Computed values

At the r²SCAN level, Th4TiGe4MoN14(100) surface [P1, no. 1] (remark: may be polar) shows a surface energy of 1.5 J/m2.
According to r2SCAN+rVV10, Cs4Te2Se3S(011) surface [Pm, no. 6] has a surface energy of 0.3 J/m2.
According to r²SCAN, Ti3Mo4C7(01-18) surface [R3m, no. 160] has a surface energy of 2.9 J/m2.
At the r²SCAN level, Na4F(10-17) surface [R-3m, no. 166] shows a surface energy of 0.2 J/m2.
According to r²SCAN, the (001) surface of GdAlO3 perovskite [Pnma] has a surface energy of 1.8 J/m2.
At the r²SCAN level, Nb12SnGe3(311) surface [Fm-3, no. 202] shows a surface energy of 2.0 J/m2.
At the r2SCAN+rVV10 level, Al2SiAs2Se2(101) surface [P-42m, no. 111] (remark: may be polar) shows a surface energy of 0.8 J/m2.
According to r²SCAN, Co7Pt(110) surface [Fm-3m, no. 225] has a surface energy of 2.4 J/m2.
At the GGA-PBEsol level, the (110) surface of Bi2O3 [Pbca] shows a surface energy of 0.3 J/m2.
At the r²SCAN level, SrCa3Cl8(210) surface [Pm-3m, no. 221] shows a surface energy of 0.3 J/m2.
According to r2SCAN+rVV10, TlHg3Cd3SnAs3Se12(10-10) surface [R3, no. 146] has a surface energy of 0.5 J/m2.
According to r²SCAN, the (0001) surface of Na3F2 [R-3m] has a surface energy of 0.5 J/m2.
According to r2SCAN+rVV10, GeTe2(101) surface [I-42d, no. 122] has a surface energy of 0.3 J/m2.
At the r²SCAN level, Sc3TaO7(110) surface [C2/m, no. 12] shows a surface energy of 0.9 J/m2.
According to r2SCAN+rVV10, InAl4As5(10-1) surface [P21, no. 4] has a surface energy of 0.9 J/m2.
According to r²SCAN, YThO2N(11-20) surface [P3m1, no. 156] has a surface energy of 1.3 J/m2.